DFT results

Compound	Symmetry	Case	Theory	NH adsorption energy (HSE06) [eV]	N2 adsorption energy (HSE06) [eV]	HSE06 adsorption energy difference (NH minus N2) [eV]
HfTiAs	No. 139	(001) slab	the study of adsorption in HSE06 (starting from r²SCAN's structures)	-0.64	-0.89	0.25